First-principles data

| Formula | System | Theory | Shortest C–Ru bond length between adsorbate and surface [Å] | Longest Ru-C bond length in the adsorbate [Å] | r_max(C–C), adsorbate-internal bonds [Å] |
|---|---|---|---|---|---|
| RuCp2 adsorbed on Ru(0001) precovered with 5.0 O per nm² | periodic surface cell of 1.59 square nanometres | rev-vdW-DF2 | 2.52 | 2.20 | 1.47 |